| Formula | Space group | System | Theory | Remark | Result |
|---|---|---|---|---|---|
| elementary step Co(CH2CHCH2)(CO)3* → Co(CO)3* + CH2CHCH2* on CoSi(100) (Co/Si termination) precovered with 2.6 N(CH3)2 per nm² | - | 1.56 nm² surface supercell | RPBE//rev-vdW-DF2 | the path may rise further; only an estimate, as no saddle converged; further bonds break past the saddle | ETS relative to the gas-phase reactant 1.02 eV |
| Ga-Zn-O in the amorphous phase (Ga:Zn at. ratio 2:1) | - | Ga atom (bonded to 5 O at 1.89 to 2.03 Å), quenched structure 3, no defects | r2SCAN meta-GGA | such values missed their lab check; a learned potential made the glass | C_Q (e²qQ/h) of ⁷¹Ga -17.4 MHz; η (EFG) 0.54 |
| N/Nb(110) with 19.6 N atoms nm⁻² adsorbed on the originally clean surface | - | surface unit cell of 0.92 nm² | r2SCAN+rVV10 | - | number of back bonds broken in the simulation cell 0 |
| α-Al2O3 | R-3c | Au on Al's site, charge 0, spin 1, about C3 symmetry | DD-PBE0 on HSE06 geometries | - | total spin population on the Al atoms -0.01 electrons; total spin population on the Au atoms 0.99 electrons; total spin population on the O atoms 1.01 electrons |
| wurtzite-type AlN(0001) layer contacted on both sides by grounded IrAl(110) electrodes | - | 8 cation planes thick, CsCl-type IrAl strained to fit the film, abrupt single-domain model, polarized from bottom to top, with one N vacancy in the outermost layer at the bottom interface, one per 83 Å², neutral cell | PBEsol on r2SCAN+rVV10 geometries | not checked against measurements; the electrode is strained by up to 5.8%; an electrode reconstructed | E_f(vacancy) (vs. N2 at 0 K, uncorrected) 2.04 eV |
| H2O2* dissociation to OOH* + H* on CO/Rh(111) with 9.9 CO species/nm² | - | 1.01 nm² surface supercell | optB88-vdW//rev-vdW-DF2 | the same calculation in rev-vdW-DF2 missed its lab check on clean surfaces' barriers; an adsorbed state may be short-lived | reverse barrier referenced to the products adsorbed separately 0.64 eV |
| perovskite BaZrO3 with 2 Bi substituting for Ba and 1 Ba vacancy per 8 formula units | - | lowest-energy configuration found, zero stress, space group P4mm, pseudocubic axes with a ≤ b ≤ c | DFT (PBEsol) | not checked against measurements; the cell is polar, so this may be a frozen ferroelectric's response; includes local shifts around the defects | ionic polarization P_ion (nominal charges) 27.1 μC cm⁻² |
| amorphous In-Ga-Zn oxide (In:Ga:Zn = 1:1:2) | - | O atom (bonded to 2 In and 2 Zn; 2.46 Å from the defect) at an O vacancy with one H 2.1 Å away (charge -1; as H on metal; the missing O was bonded to 1 Ga and 3 Zn; the metals nearest to the vacant site are Ga at 1.5 Å, Zn at 1.7 Å, Zn at 1.8 Å, Zn at 2.0 Å and Zn at 3.3 Å) | r2SCAN meta-GGA | not checked against measurements; a learned potential made the glass; it may ionize in a larger cell; metals trap two of the electrons, and in HSE06 such forms are almost never as stable as charge +1; without the cell's charged background, about 0.2 eV higher per unit of positive charge; with the core hole its sign may differ | O 1s XPS binding energy shift (initial-state approximation) referenced to the mean of all O sites in the defect-free film -0.10 eV; initial-state contribution to the O 1s binding energy shift, referenced to the same atom with no defect present -0.18 eV |
| 4H-SiC | P63mc | Al on Si's site next to Mg on Si's site, 4H polytype, charge -1, spin 1, on the hexagonal site of Si and the quasi-cubic site of Si, about Cs symmetry, nucleus: Mg with 4 C at 2.06 to 2.15 Å, part of the defect, 2.13 Å from the atom with the most spin | HSE06 hybrid DFT | - | ²⁵Mg quadrupolar coupling constant CQ -14.0 MHz; quadrupole asymmetry parameter 0.43; N↑ − N↓ in the atom's Voronoi cell 0.111 electrons; net s-electron spin within the atom's projector augmented-wave sphere -0.004 electrons; local p-channel spin population (PAW-sphere projection) 0.037 electrons; d contribution to the site's PAW-sphere spin magnetisation 0.014 electrons |
| wurtzite gallium mononitride | P63mc | As_N–Ca_Ga pair, charge +2, spin 1/2, about C1 symmetry, nucleus: Ga with 3 N at 1.90 to 1.94 Å and 1 As at 2.38 Å, 2.38 Å from the atom with the most spin | PBEsol on HSE06 geometries | the isotropic part lacks core polarization | Fermi contact term for ⁶⁹Ga 13.2 MHz; ⁶⁹Ga anisotropic hyperfine parameter b (A∥ = a + 2b) 14.8 MHz |
| pristine Pt(111) | - | surface Pt atom (bonded to 9 Pt, and to C of the adsorbate; 0.1 Å above the adsorbate-free surface's top heavy atom; one of 2 alike) beside intact adsorbed acetylacetone (enol), surface coverage 0.94 nm⁻² | r2SCAN ΔSCF on r2SCAN+rVV10 geometries | its lab check passed, but had no case like this | Pt 4f7/2 core-level binding energy relative to EF (calibrated against one experimental peak) 71.34 eV; platinum 4f7/2 core-electron binding energy shift (ΔCEBE) from the same level in the substrate 0.28 eV; Pt 4f7/2 CLS in the initial-state approximation, relative to the substrate peak -0.15 eV; ΔBE_final(Pt 4f7/2) vs. substrate peak 0.43 eV |
| amorphous In-Ga oxide (In:Ga = 3:1) | - | In atom (bonded to 5 O; 2.68 Å from the defect) at interstitial H (charge +1; as a hydroxyl; nearest metals In at 2.7 Å, In at 2.7 Å, In at 2.8 Å, In at 2.9 Å and In at 3.0 Å) | r2SCAN meta-GGA | not checked against measurements; a learned potential made the glass; includes a lasting rearrangement of the glass; without the cell's charged background, about 0.2 eV higher per unit of positive charge; with the core hole its sign may differ | In 1s XPS binding energy shift (initial-state approximation) referenced to the mean of all In sites in the defect-free film 0.12 eV; initial-state contribution to the In 1s binding energy shift, referenced to the same atom with no defect present 0.17 eV |
| W(110)/a-Al2O3/W(110) MIM structure with 6.2 added oxygen atoms per nm² | - | W atom (bonded to 2 O at 2.06 to 2.14 Å, 1 N at 2.13 Å and 6 W at 2.69 to 3.24 Å; bonded to the added N; in the electrode's outer plane) at N on O's site (1.2 Å outside the electrode's outer plane) in a stack | PBEsol ΔSCF on r2SCAN geometries | atoms' shifts narrowly missed their lab check; one small model of the interface; the stack has a lower, rebuilt form | Fermi-level-referenced W 4f7/2 binding energy (calibrated with one measured line) 31.63 eV; ΔEB(W 4f) relative to the electrode-interior average without the defect 0.47 eV; initial-state (IS) core-level shift ΔEIS of W 4f, with the mean binding energy inside the electrode of the defect-free system taken as zero 0.54 eV; screening contribution to the W 4f binding-energy shift, referenced to the average inside the electrode of the defect-free stack -0.07 eV |
| Ta (elemental tantalum) | Im-3m | substitutional V on the Ta site at the 1/2⟨111⟩ 71° mixed dislocation, b = 1/2⟨111⟩, line direction ⟨111⟩, slip plane (110), defect spacing of 8.5 Å along the line | DFT (PBEsol) | - | V nearest-neighbour distance at the dislocation core 2.47 Å; net charge of V at the dislocation core from Löwdin population analysis 0.33 e; distance of the lowest-energy site from the dislocation core centre 1.4 Å; excess Voronoi cell volume at its preferred segregation site in the solute-free core -4.4 % |
| SiO2 on the Si3N4 substrate | - | N atom (bonded to 3 Si at 1.71 to 1.76 Å; 6.6 Å from the defect's centre; 2.9 Å into the amorphous Si3N4 from the interface) at interstitial O (charge -2; 0.8 Å into the amorphous SiO2 from the interface) in a stack | PBEsol ΔSCF on HSE06 geometries | atoms' shifts narrowly missed their lab check; one small model of the interface; atoms move off their sites | final-state (screening) contribution to the N 1s binding energy shift relative to the same atom in the defect-free structure 0.03 eV |
| SiO2 (amorphous, free surface OH: 1.4 nm⁻²) | - | etch step (*O)3Si(OH) + H2O(g) → (*O)2Si(OH)2 + *OH (H2O breaking the Si-O back bond), at the silicon atom originally bound to oxygen at 1.62, 1.63, 1.65 and 1.66 Å, with the 1.66 Å bond being cleaved, 1.45 nm² slab model | transition-state theory on r2SCAN+rVV10 | this method missed its lab check on barriers; one patch of a glass that a learned potential made; one site of one small amorphous model; the surface is metastable, as it has a lower form | log base 10 of the number of barrier crossings per second per open site from the gas at 250 °C and 1 Torr 3.0; log base 10 of the number of barrier crossings per second per open site from the gas at 600 °C and 1 Torr 2.6; log10 of the rate constant in s⁻¹ for passage from the adsorbed state through the TS at 25 °C 2.1; log10 of the rate constant in s⁻¹ for passage from the adsorbed state through the TS at 250 °C 6.3; log10 of the rate constant in s⁻¹ for passage from the adsorbed state through the TS at 600 °C 8.6 |
| the aqueous reaction H3PO4 + Zn(OH)(SeH)(H2O)2 → Zn(OH)(OP(O)(OH)2)(H2O)2 + SeH2 | - | undissociated molecules at 1 mol/L in pure water, no explicit solvent | LC-ωPBE-D3(BJ)/SMD//B3LYP-D4 | checked against only a few measurements | Gibbs free energy of reaction at 25 °C -11.6 kJ/mol |
| reaction 1/14 Mo5Si3(s) + SiH2Cl2(g) → 5/14 MoSi2(s) + 1/2 SiCl4(g) + H2(g) | - | - | rev-vdW-DF2 | not checked against measurements | E_elec(products) − E_elec(reactants) -0.37 eV; reaction free energy ΔG(T = 200 °C, pi = 1 bar for each gas) -0.54 eV; reaction free energy ΔG(T = 300 °C, pi = 1 bar for each gas) -0.57 eV; reaction free energy ΔG(T = 400 °C, pi = 1 bar for each gas) -0.60 eV |
| C on Si's site with added H near the interface of nitrided SiO2 on the polar faces of 4H-SiC | - | 0.7 Å into the 4H-SiC from interface 1, the Si face, (0001), of 4H-SiC against nitrided SiO2 | HISS | one site in one model; the passivant doesn't stay bonded at the defect; not checked against measurements | reaction energy of defect passivation against molecular H2, with the Fermi level half the band gap above the 4H-SiC valence band edge (positive if endothermic, negative if exothermic) -0.74 eV |
| a single Nb adatom on bare β-Mo2N(001) | - | - | rev-vdW-DF2 | - | distance to the closest Mo atom at the transition state for the easiest surface hop 2.32 Å; height above the topmost atom of the clean surface at the saddle point of the lowest-barrier hop 1.46 Å; Bader charge at the transition state for the most favourable hop 0.47 e; magnitude of the adatom's Hirshfeld magnetic moment (spin only) at the easiest hop's transition state 0.00 Bohr magnetons |
| Al vacancy near the pseudomorphic Al0.5Ga0.5N/GaN(0001) interface | - | 3.5 Å into the Al0.5Ga0.5N from interface 2, the N-face (000-1) of GaN against Al0.5Ga0.5N, site bonded to 4 N | HSE06 hybrid DFT | one site in one model; this method missed its lab check | U_eff = E(q+1) + E(q−1) − 2E(q) at q = -1 0.45 eV; U_eff = E(q+1) + E(q−1) − 2E(q) at q = -2 0.36 eV |
| c-boron monophosphide | - | point defect W_B, 1 × 10²⁰ cm⁻³ neutral defects, each with 1 unpaired spin | r2SCAN + T-matrix and Boltzmann transport | this method missed its lab check; leaves out scattering by the defect's spin or reorientation; rough, as its electronic state depends on the k-points; the force constants are rough; sensitive to a small gap between the defect's levels | avg. phonon-defect scattering rate (ΔM only, f = 1.5 THz) 1.5 ns⁻¹; avg. phonon-defect scattering rate (ΔM only, f = 2 THz) 6.7 ns⁻¹; avg. phonon-defect scattering rate (ΔM only, f = 3 THz) 150 ns⁻¹; avg. phonon-defect scattering rate (ΔM only, f = 4 THz) 660 ns⁻¹; avg. phonon-defect scattering rate (ΔM only, f = 6 THz) 78 ns⁻¹; avg. phonon-defect scattering rate (ΔM only, f = 8 THz) 69 ns⁻¹ |
| bare wurtzite ZnO(10-10) | - | ordered monolayer of the carboxylic acid C7HF5O2 (R-COOH → RCOO* + H*, R = pentafluorophenyl, H* on a surface anion) | optB88-vdW on rev-vdW-DF2 geometries | not checked against measurements; a small difference, which magnifies errors | incremental reaction energy per added molecule (2.39 → 2.98 nm⁻², negative if exothermic) -3.1 eV; incremental reaction energy per added molecule (2.98 → 3.98 nm⁻², negative if exothermic) -2.2 eV |
| bare diamond(100), with symmetric dimers (2×1) | - | C atom (in C2H5O; bonded to 2 H, O and C) of reacted EtOH (split into C2H5O (on C) and H (on C)), coverage 0.99 per nm² | r2SCAN+rVV10 | other products may be lower | C–H bond length 1.10 Å; C–O bond length 1.43 Å; C–C bond length 1.51 Å; z coordinate relative to the highest non-hydrogen atom of the slab without adsorbate 2.3 Å |
| cubic yttrium sesquioxide | - | point defect Ca_Y, 6-fold O-coordinated Y site, mean distance 2.28 Å, total magnetic moment 2 μB for q = +1 and 1 μB for q = 0 | DD-r2SCAN | the same atoms are lower as another defect; such values missed their lab check | vertical transition energy for radiative electron capture, initial charge state +1 4.30 eV |
| gaseous Ti(SiMe3)(OMe)3 | - | name: trimethoxo(trimethylsilyl)titanium | binary-encounter-Bethe (BEB) theory on Hartree-Fock orbitals with an ωB97M-V threshold | not checked against measurements | Maxwell-averaged electron ionisation rate coefficient ⟨σv⟩ at Te = 2 eV 7.8e-16 m³/s; Maxwell-averaged electron ionisation rate coefficient ⟨σv⟩ at Te = 3 eV 5.5e-15 m³/s; Maxwell-averaged electron ionisation rate coefficient ⟨σv⟩ at Te = 5 eV 3.4e-14 m³/s; Maxwell-averaged electron ionisation rate coefficient ⟨σv⟩ at Te = 10 eV 1.8e-13 m³/s |
| S on Si's site near the interface of pseudomorphic Si0.75Ge0.25 on Si(001) | - | depth 2.1 Å in Si (interface 1), site coordinated by 4 Si | TASK | one site in one model; shallow levels aren't counted | thermodynamically stable charge state for EF at the Si0.75Ge0.25 valence band maximum 2 e; q(EF = E_CBM), Si0.75Ge0.25 0.00 e |
| rutile (titanium(IV) oxide) | - | point defect Au_Ti, net moment 1 μB in the 0 state and 0 μB in the -1 state, metastable atomic configuration in the 0 and -1 states | DD-r2SCAN | one charge is never the lowest (negative U); depends on the cell's size; a lower state was found; such barriers missed their lab check, and real ones can be far lower | Marcus barrier for conduction-band electron capture by the 0 charge state 0.19 eV |
| adsorbed NbI5 on Si-terminated NbSi2(10-12) carrying 5.2 pre-adsorbed I per nm² | - | 1.53 nm² surface supercell | optB88-vdW//rev-vdW-DF2 | the same calculation in rev-vdW-DF2 missed its lab check on clean surfaces; it may split as it lands; an adsorbed state may be short-lived; it binds differently on the clean surface | shift in adsorption energy vs. the clean surface (positive if weaker) 2.04 eV |
| Ir(CH2CHCH2)(CO)3* → Ir(CH2CHCH2)(CO)2* + CO* on NH-precovered Ir(111) (5.6 NH/nm²) | - | 1.61 nm² surface supercell | r2SCAN+rVV10//rev-vdW-DF2 | the same calculation in rev-vdW-DF2 missed its lab check on clean surfaces' barriers; a bond is so stretched that an adsorbate may be little more than its pieces; a ligand is bound by another atom than usual; the layer rearranges into a higher form than its reference, and a lower one may exist; an adsorbed state may be short-lived; the layer has a lower arrangement that the search missed; the search may have missed a lower arrangement of the layer | barrier height from the adsorbed reactant to the transition state 0.03 eV |
| In-Zn-O in the amorphous phase (In:Zn at. ratio 2:1) | - | Zn atom (with a share of the trapped electrons; neighbours O at 1.92, 2.00 and 2.02 Å; nearest metal Zn at 2.41 Å; 1.82 Å from the defect) at an O vacancy with one H 3.7 Å away (charge -1; as H on metal; the missing O was bonded to 1 In and 2 Zn; the metals nearest to the vacant site are Zn at 1.7 Å, In at 1.8 Å, Zn at 1.8 Å, Zn at 3.0 Å and In at 3.4 Å) | LAK ΔSCF on r2SCAN geometries | not checked against measurements; a learned potential made the glass; it may ionize in a larger cell; metals trap two of the electrons, and in HSE06 such forms are almost never as stable as charge +1; without the cell's charged background, about 0.2 eV higher per unit of positive charge | Zn 2p chemical shift in binding energy, referenced to the average of all Zn sites in the defect-free film -0.51 eV |
| amorphous In-Ga-Zn oxide (In:Ga:Zn = 1:4:1) | - | O atom (bonded to 1 In and 2 Ga; 2.39 Å from the defect) at an O vacancy holding one H (charge -1; as H on metal; the missing O was bonded to 2 Ga and 1 Zn; nearest metals Ga at 1.3 Å, Ga at 1.7 Å, Zn at 2.1 Å, Ga at 3.0 Å and Ga at 3.5 Å) | r2SCAN meta-GGA | such values missed their lab check; a learned potential made the glass; metals trap two of the electrons, and in HSE06 such forms are almost never as stable as charge +1 | C_Q (e²qQ/h) of ¹⁷O 5.88 MHz; η (EFG) 0.45 |